{"compound": "RbRu4O8", "space_group": "I4/m", "system": "+3.6% biaxial strain in the (001) plane", "method": "PBEsol", "electronic density of states near the Fermi level (within about 0.4 eV) [states/eV per atom]": 0.751, "strain energy per atom [meV atom⁻¹]": 19.13, "avg. in-plane stress (+ = tension) [GPa]": 7.149}
{"compound": "orthorhombic NbW2MoSe8", "space_group": "Imm2, No. 44", "system": "pressure: 3 GPa", "method": "PBE+D3(BJ)", "remark": "doubtful", "electronic density of states near the Fermi level (within about 0.4 eV) [states/eV per atom]": 0.274}
{"compound": "monoclinic Pd3Bi2S2", "space_group": "C2/m, No. 12", "system": "lattice parameters set to Ni3Bi2S2 values", "method": "PBE", "electronic density of states near the Fermi level (within about 0.4 eV) [states/eV per atom]": 0.355}
{"compound": "trigonal ordered Zr0.5Hf0.5Mo2N3", "space_group": "P-3m1, No. 164", "system": "under uniaxial strain of -1% in the [0001] direction", "method": "PBEsol", "electronic density of states near the Fermi level (within about 0.4 eV) [states/eV per atom]": 0.346, "strain energy per atom [meV atom⁻¹]": 2.176, "stress along the uniaxial loading direction (positive for tension) [GPa]": -6.560}
{"compound": "monoclinic MoVSn2S8", "space_group": "C2/m, No. 12", "method": "r2SCAN", "electronic density of states near the Fermi level (within about 0.4 eV) [states/eV per atom]": 0.482}
{"compound": "orthorhombic Ti3VO8", "space_group": "Cmmm, No. 65", "method": "TPSS", "remark": "doubtful", "electronic density of states near the Fermi level (within about 0.4 eV) [states/eV per atom]": 0.251, "spin polarization P close to the Fermi level [%]": 88.55}
{"compound": "orthorhombic TaMo3As4", "space_group": "Cmc2_1, No. 36", "system": "+6.75% [001]/[010] shear strain", "method": "vdW-DF-cx", "electronic density of states near the Fermi level (within about 0.4 eV) [states/eV per atom]": 0.598}
{"compound": "monoclinic ordered Zr0.125Ti0.875N", "space_group": "P2/m, No. 10", "method": "PBEsol", "electronic density of states near the Fermi level (within about 0.4 eV) [states/eV per atom]": 0.396}
{"compound": "tetragonal TiCo2PdSi8", "space_group": "P4/mmm, No. 123", "method": "r2SCAN", "electronic density of states near the Fermi level (within about 0.4 eV) [states/eV per atom]": 0.283}
{"compound": "orthorhombic InAgO", "space_group": "Cmme, No. 67", "method": "PW91", "remark": "doubtful: the average over energy may be far from the value at the Fermi level itself, and can even change the other way", "electronic density of states near the Fermi level (within about 0.4 eV) [states/eV per atom]": 0.135}
{"compound": "monoclinic Co4B3", "space_group": "C2/c, No. 15", "system": "pressure: 2.5 GPa", "method": "PBEsol", "remark": "doubtful: the average over energy may be far from the value at the Fermi level itself, and can even change the other way", "electronic density of states near the Fermi level (within about 0.4 eV) [states/eV per atom]": 0.914}
{"compound": "hexagonal Zr2Al3C4", "space_group": "P6_3/mmc, No. 194", "method": "r²SCAN+SOC", "electronic density of states near the Fermi level (within about 0.4 eV) [states/eV per atom]": 0.105}
{"compound": "monoclinic HfTaO4", "space_group": "P2_1/c, No. 14", "method": "r2SCAN", "remark": "doubtful", "electronic density of states near the Fermi level (within about 0.4 eV) [states/eV per atom]": 0.450}
{"compound": "monoclinic CrTiCN", "space_group": "Cm, No. 8", "method": "LDA", "electronic density of states near the Fermi level (within about 0.4 eV) [states/eV per atom]": 0.550, "largest single-site spin moment (m_max) [Bohr magnetons]": 1.399}
{"compound": "tetragonal ordered MnGa0.5Al0.5Sn", "space_group": "P4mm, No. 99", "system": "ferromagnetic configuration", "method": "PBEsol", "electronic density of states near the Fermi level (within about 0.4 eV) [states/eV per atom]": 0.573, "spin polarization P close to the Fermi level [%]": -5.64, "largest single-site spin moment (m_max) [Bohr magnetons]": 2.279}
{"compound": "hexagonal ordered Ta0.5Nb0.5C", "space_group": "P-6, No. 174", "system": "under uniaxial strain of +0.75% in the [0001] direction", "method": "PBE", "electronic density of states near the Fermi level (within about 0.4 eV) [states/eV per atom]": 0.571, "strain energy per atom [meV atom⁻¹]": 0.464, "stress along the uniaxial loading direction (positive for tension) [GPa]": 2.554}
{"compound": "SnWO5", "space_group": "Pmm2", "system": "at 12 GPa", "method": "PBEsol", "electronic density of states near the Fermi level (within about 0.4 eV) [states/eV per atom]": 0.132}
{"compound": "rhombohedral Al4Hf3C6", "space_group": "R-3m, No. 166", "system": "(0001) in-plane biaxial strain of -0.75%", "method": "PBEsol", "electronic density of states near the Fermi level (within about 0.4 eV) [states/eV per atom]": 0.140, "strain energy per atom [meV atom⁻¹]": 2.093, "avg. in-plane stress (+ = tension) [GPa]": -3.858}
{"compound": "ZrNb5N6", "space_group": "Cmmm", "system": "at 6 GPa", "method": "r2SCAN", "electronic density of states near the Fermi level (within about 0.4 eV) [states/eV per atom]": 0.421}
{"compound": "MgFeO2", "space_group": "Pmmm", "method": "PBE", "remark": "doubtful", "electronic density of states near the Fermi level (within about 0.4 eV) [states/eV per atom]": 0.621}
{"compound": "trigonal Al2B4N5As", "space_group": "P3m1, No. 156", "method": "PBE+D3", "electronic density of states near the Fermi level (within about 0.4 eV) [states/eV per atom]": 0.153}
{"compound": "tetragonal ordered InTa0.5Nb1.5Ge2Sb", "space_group": "I4mm, No. 107", "method": "WC", "electronic density of states near the Fermi level (within about 0.4 eV) [states/eV per atom]": 0.548}
{"compound": "monoclinic Sn2Ge3Si7", "space_group": "Cm, No. 8", "system": "under uniaxial strain of +3% in the [001] direction", "method": "PBEsol", "electronic density of states near the Fermi level (within about 0.4 eV) [states/eV per atom]": 0.201, "strain energy per atom [meV atom⁻¹]": 7.899, "stress along the uniaxial loading direction (positive for tension) [GPa]": 3.809}
{"compound": "NbW2MoS8", "space_group": "P3m1", "system": "-3% biaxial strain in the (0001) plane", "method": "LDA", "electronic density of states near the Fermi level (within about 0.4 eV) [states/eV per atom]": 0.198}